{"compound": "Zr2TiRh3", "space_group": "Immm", "method": "r2SCAN meta-GGA", "B0 [GPa]": 182}
{"compound": "Ag2ZrF6", "space_group": "C2/c", "method": "r2SCAN meta-GGA", "Ag 4d PDOS per atom integrated over occupied states": 10, "mean energy of the filled silver 4d states measured from the valence band edge [eV]": -0.69, "Zr 4d PDOS per atom integrated over occupied states": 1.5, "mean energy of the filled zirconium 4d states measured from the valence band edge [eV]": -5.36, "F 2p PDOS per atom integrated over occupied states": 5.6, "mean energy of the filled fluorine 2p states measured from the valence band edge [eV]": -4.06}